amorphous InGaZnO4 (cooled at 270 K/ps), O atom (neighbours Ga at 1.88 Å (which has 3 O), Zn at 2.05 Å (5 O), Zn at 2.10 Å (4 O), In at 2.17 Å (6 O); 2.9 Å from the defect) at an O vacancy (charge +1; the missing O was bonded to 1 In, 1 Ga and 2 Zn; nearest metals Ga at 1.6 Å, Zn at 2.1 Å, In at 2.3 Å, Zn at 2.7 Å and Ga at 3.4 Å) by LAK on r2SCAN geometries (remark: not checked against measurements; a learned potential made the glass; the structure isn't a minimum in HSE06; this form is never the stable one in HSE06) -> isotropic ¹⁷O hyperfine coupling -38.3 MHz, principal ¹⁷O hyperfine value (smallest in size) -26.3 MHz, principal ¹⁷O hyperfine value (middle in size) -26.5 MHz, principal ¹⁷O hyperfine value (largest in size) -62.1 MHz